Computed values

[LAK on r2SCAN geometries] low-density amorphous InGaZnO4 (5.24 g/cm³), O atom (bonded to 3 In; 3.85 Å from the defect) at interstitial H (charge +1; as a hydroxyl; nearest metals In at 2.8 Å, Zn at 2.9 Å, In at 3.0 Å, Zn at 3.0 Å and In at 3.1 Å) (remark: such values missed their lab check; a learned potential made the glass; includes a lasting rearrangement of the glass): ¹⁷O quadrupole coupling constant (C_Q) = 5.60 MHz